Computed values

With r²SCAN+rVV10, we obtain for C$_{16}$H$_{32}$N$_{2}$O$_{9}$ (space group C2, monoclinic) an electrons per atom (filled shells, N 2p) of 3.5 and a band centre from the valence band top (filled shells, N 2p) of -4.05 eV.

Calculations on Ce$_{2}$SbO$_{2}$ (space group I4/mmm, tetragonal) with r²SCAN yield an electrons per atom (filled shells, Ce 5d) of 1.5, a band centre from the Fermi level (filled shells, Ce 5d) of -4.17 eV, an electrons per atom (filled shells, Ce 4f) of 1.1, a band centre from the Fermi level (filled shells, Ce 4f) of -0.81 eV, an electrons per atom (filled shells, Sb 5s) of 1.6 and a band centre from the Fermi level (filled shells, Sb 5s) of -8.67 eV.

With r²SCAN+rVV10, we obtain for YCu2Te3 (space group C2/m) an electrons per atom (filled shells, Y 4d) of 2.1, an electrons per atom (filled shells, Cu 3d) of 9.8, a band centre from the Fermi level (filled shells, Cu 3d) of -2.48 eV, an electrons per atom (filled shells, Te 5s) of 1.8, a band centre from the Fermi level (filled shells, Te 5s) of -10.99 eV and an electrons per atom (filled shells, Te 5p) of 4.5.

With r²SCAN, we obtain for Ca$_{3}$Mn$_{4}$Si$_{4}$ (space group I$\bar{4}$3m, cubic) an electrons per atom (filled shells, Mn 3d) of 5.7, a band centre from the valence band top (filled shells, Mn 3d) of -2.91 eV, an electrons per atom (filled shells, Si 3p) of 3.8 and a band centre from the valence band top (filled shells, Si 3p) of -2.48 eV.